Simulation summary

At the r2SCAN level, an O atom (bonded to 2 Ga and 1 Zn at 1.84 to 2.03 Å) in amorphous InGaZnO4 (a-InGaZnO4) (defect-free, melt-quenched sample 8) (remark: such values missed their lab check; a learned potential made the glass) shows a ¹⁷O quadrupolar coupling constant C_Q of -3.44 MHz and an asymmetry parameter η of the electric field gradient tensor of 0.71.